First-principles data

According to TPSSh, KLiTe in P-6m2 has a computed energy band gap of 2.93 eV.
At the HSE06 level, BBiO4Sr in C2/m, no. 12 shows a computed energy band gap of 4.28 eV.
At the OFR2 level, Pb3Ge2S3Se2 in R3m (remark: doubtful: the cells may differ in a second way, such as a distortion that only some of them made, so their differences needn't come from the stated change) shows a computed energy band gap of 0.35 eV.
According to GGA-PBEsol, CNbW in P4/nmm, no. 129 has a computed energy band gap of 0.00 eV.